First-principles data

[rev-vdW-DF2] Pt2HfSe6 (C2/m, monoclinic), at the lattice parameters of TiPt2Se6: DOS within ~0.2 eV of E_F = 0.163 states/eV per atom